Ca2In (Cmcm); DFT-PBEsol; relative total energy (P6̄2m phase taken as zero) 67.83 meV/atom
CSe₂ (carbon diselenide) (P4₂/mnm), initial structure: P41212; HSE06+D3; density 2.655 g/cc; average nearest-neighbor distance 1.688 Å; unit-cell edge length a 6.870 Å; length of lattice vector c 4.504 Å; smallest separation between any carbon atom and another atom 1.688 Å